LDA + Kubo-Greenwood on PBEsol geometries predicts that O atoms randomly occupying interstitial sites in AlRu in Pm-3m (concentration of 2.8 per 100 host sites, no thermal vibrations, isotropic average) (remark: not checked against measurements) has a ρ_res of 13.9 uOhm cm and a ρ_res/c (c = defect concentration) of 4.9 μΩ cm per % of sites.

PBEsol + Kubo-Greenwood gives a random distribution of Al on the Cu sublattice of AlCu in C2/m (3.0 defects per 100 lattice sites, i.e. 6% of the Cu sublattice, static lattice, directionally averaged) (remark: not checked against measurements; the extrapolation to zero broadening is over 20% unsure) a ρ_res of 8.5 uOhm cm and a ρ_res/c (c = defect concentration) of 2.8 μΩ cm per % of sites.

LDA + Kubo-Greenwood on PBEsol geometries gives atomic site-swapping disorder in Si₂Ti in Cmcm (long-range order parameter S = 0.75, with 1 fully ordered and 0 fully disordered, static lattice, directionally averaged) (remark: not checked against measurements) a ρ_res of 174 uOhm cm.

r2SCAN + Kubo-Greenwood on PBEsol geometries gives a random distribution of Al on the Ir sublattice of Ir in Fm-3m (concentration of 5.8 per 100 host sites, no thermal vibrations, isotropic average) (remark: not checked against measurements; spin-orbit coupling, which is left out, would probably raise it) a ρ_res of 23.5 uOhm cm and a ρ_res/c (c = defect concentration) of 4.1 μΩ cm per % of sites.

r2SCAN + Kubo-Greenwood on PBEsol geometries gives C atoms randomly occupying interstitial sites in Al₃Sc in Pm-3m (concentration of 12.0 per 100 host sites, no thermal vibrations, isotropic average) (remark: not checked against measurements) a ρ_res of 108 uOhm cm and a ρ_res/c (c = defect concentration) of 9.0 μΩ cm per % of sites.

LDA + Kubo-Greenwood on PBEsol geometries gives randomly placed interstitial H atoms in NiSi2 in Fm-3m (5.8 per 100 lattice sites, atoms at rest, averaged over directions) (remark: not checked against measurements; the extrapolation to zero broadening is over 20% unsure) a ρ_res of 8.5 uOhm cm and a ρ_res/c (c = defect concentration) of 1.5 μΩ cm per % of sites.

LDA + Kubo-Greenwood on PBEsol geometries gives O atoms randomly occupying interstitial sites in AlNi in Pm-3m (concentration of 6.1 per 100 host sites, no thermal vibrations, isotropic average) (remark: not checked against measurements; not fully relaxed) a ρ_res of 66.0 uOhm cm and a ρ_res/c (c = defect concentration) of 11 μΩ cm per % of sites.

r2SCAN + Kubo-Greenwood on PBEsol geometries predicts that a random distribution of Al on the Hf sublattice of HfN in Fm-3m (5.8 defects per 100 lattice sites, i.e. 12% of the Hf sublattice, static lattice, directionally averaged) (remark: not checked against measurements) has a ρ_res of 26.8 uOhm cm and a ρ_res/c (c = defect concentration) of 4.6 μΩ cm per % of sites.

LDA + Kubo-Greenwood on PBEsol geometries predicts that a-Cu₂₀Al₈₀ (generated by the melt-quench method, ionic motion neglected) (remark: the same calculation in r2SCAN missed its lab check on glasses; a learned potential made the glass) has an electrical resistivity in the T → 0 limit of 24.6 uOhm cm.

PBEsol + Kubo-Greenwood predicts that a random distribution of H on the C sublattice of CTi in Fm-3m (5.8 defects per 100 lattice sites, i.e. 12% of the C sublattice, static lattice, directionally averaged) (remark: not checked against measurements) has a ρ_res of 195 uOhm cm and a ρ_res/c (c = defect concentration) of 34 μΩ cm per % of sites.

PBEsol + Kubo-Greenwood gives amorphous Ni2Al3 (melt-quenched, atoms at rest) (remark: the same calculation in r2SCAN missed its lab check on glasses; a learned potential made the glass) an electrical resistivity in the T → 0 limit of 109 uOhm cm.

PBEsol + Kubo-Greenwood gives antisite disorder in Al3V in I4/mmm (D022 structure, long-range order parameter 0.00, where 1 is ordered and 0 random, atoms at rest, averaged over directions) (remark: not checked against measurements; run without spin, though such a defect may be magnetic; a cell changed shape, which a film might not allow) a ρ_res of 136 uOhm cm.